Computed values

## chromium vanadium fluoride CrVF6 (R-3, no. 148)
r2SCAN+U shifted to the HSE06 gap results
photon energy at which the direct absorption coefficient reaches 1 μm⁻¹: 3.74 eV
theoretical onset–gap separation (E_onset − E_gap): 0.04 eV
photon energy at which the direct absorption coefficient reaches 10 μm⁻¹: 4.64 eV
direct contribution to the absorption coefficient at 589 nm: 0.00 per μm
limiting efficiency of a 0.5-micrometre-thick solar cell based on the direct absorption spectrum: 0.3 %

## sodium promethium chloride Na3PmCl6 (R3, no. 146)
r2SCAN+rVV10 shifted to the HSE06 gap results
remark: 4f levels left out
photon energy at which the direct absorption coefficient reaches 1 μm⁻¹: 6.61 eV
theoretical onset–gap separation (E_onset − E_gap): 0.08 eV
photon energy at which the direct absorption coefficient reaches 10 μm⁻¹: 6.71 eV
direct contribution to the absorption coefficient at 589 nm: 0.00 per μm
limiting efficiency of a 0.5-micrometre-thick solar cell based on the direct absorption spectrum: 0.0 %